Computed values

Crystal  Symmetry  Case  Functional  Remark  Result
diamond-cubic germanium  Fd-3m  interstitial zinc atom, most stable configuration of each charge state  HSE06  -  isotropic elastic dipole in charge state +1 with the Fermi level at the VBM (positive for lattice expansion) 8.0 eV
B2 NiAl  Pm-3m  Ta on Al's site  RPBE  not checked against measurements  one third of the trace of the isotropic elastic dipole tensor, Tr(P)/3 (positive if the defect expands the lattice) 6.3 eV
3C-silicon carbide  -  carbon vacancy, most stable configuration of each charge state  r2SCAN  not checked against measurements  isotropic elastic dipole in charge state +2 with the Fermi level at the VBM (positive for lattice expansion) -0.1 eV
3C-silver  -  magnesium substitutional  r2SCAN  the same calculation in PBEsol missed its lab check  one third of the trace of the isotropic elastic dipole tensor, Tr(P)/3 (positive if the defect expands the lattice) 0.4 eV
diamond cubic silicon  Fd-3m  interstitial niobium atom, most stable configuration of each charge state  HSE06  the spin is unsure  isotropic elastic dipole in charge state +1 with the Fermi level at the VBM (positive for lattice expansion) 5.9 eV
B1 magnesium oxide  -  native oxygen interstitial, most stable configuration of each charge state  HSE06  not checked against measurements  isotropic elastic dipole in charge state -2 with the Fermi level at the VBM (positive for lattice expansion) 30.0 eV
body-centered cubic molybdenum  -  titanium substitutional  RPBE  the same calculation in PBEsol missed its lab check  one third of the trace of the isotropic elastic dipole tensor, Tr(P)/3 (positive if the defect expands the lattice) -0.1 eV
bixbyite indium(III) oxide  Ia-3  platinum dopant on an indium site, most stable configuration of each charge state  r2SCAN  not checked against measurements  isotropic elastic dipole in charge state +1 with the Fermi level at the VBM (positive for lattice expansion) -5.3 eV